Calculated properties

PBEsol predicts that Ba2SrGa [P4/mmm] (remark: without LO-TO splitting) has a highest optical phonon frequency at Γ of 106 cm⁻¹.

EAM (force field) predicts that hexagonal Co2PdNi [P-6m2] (remark: without LO-TO splitting) has a highest optical phonon frequency at Γ of 298 cm⁻¹.

PBEsol predicts that Ni5Si [Pmmn] (remark: without LO-TO splitting) has a highest optical phonon frequency at Γ of 332 cm⁻¹.

PBEsol gives orthorhombic PtCu5Zn6 [Immm] (remark: without LO-TO splitting) a highest optical phonon frequency at Γ of 220 cm⁻¹.

SevenNet-0 (machine-learned potential) predicts that trigonal SrCaCu2As2 [P-3m1] (remark: without LO-TO splitting) has a highest optical phonon frequency at Γ of 176 cm⁻¹.

MACE-MPA-0+D3(BJ) (machine-learned potential) gives trigonal BaIrAlO6 [P312] (remark: without LO-TO splitting) a highest optical phonon frequency at Γ of 679 cm⁻¹.

PBEsol gives cubic CrIrAl2 [Fm-3m] (remark: without LO-TO splitting) a highest optical phonon frequency at Γ of 330 cm⁻¹.

MACE-MPA-0 (machine-learned potential) gives Hf5Zn [P4/mmm] (remark: without LO-TO splitting) a highest optical phonon frequency at Γ of 148 cm⁻¹.

MACE-MPA-0 (machine-learned potential) predicts that monoclinic InSb3Se6 [P21/m] (remark: without LO-TO splitting) has a highest optical phonon frequency at Γ of 208 cm⁻¹.

rVV10 predicts that rhombohedral Ge3Te4 [R-3m] (remark: without LO-TO splitting) has a highest optical phonon frequency at Γ of 181 cm⁻¹.

PBEsol gives Sc3HfSn2C2 [P3m1] (remark: without LO-TO splitting) a highest optical phonon frequency at Γ of 545 cm⁻¹.

PBEsol predicts that tetragonal LaPdZnGe2 [I-4m2] (remark: without LO-TO splitting) has a highest optical phonon frequency at Γ of 239 cm⁻¹.

PBEsol gives monoclinic Rb2TiBr4I2 [C2/m] (remark: without LO-TO splitting) a highest optical phonon frequency at Γ of 259 cm⁻¹.

PET-OMat-S (machine-learned potential) gives tetragonal Hg2Zn3S4Se [I-4m2] (remark: without LO-TO splitting) a highest optical phonon frequency at Γ of 286 cm⁻¹.

PBEsol predicts that Pb4O2SBr2 [C2/m] (remark: without LO-TO splitting) has a highest optical phonon frequency at Γ of 429 cm⁻¹.

PET-OMat-S (machine-learned potential) gives Ru2Ni2Cu3 [R3m] (remark: without LO-TO splitting) a highest optical phonon frequency at Γ of 264 cm⁻¹.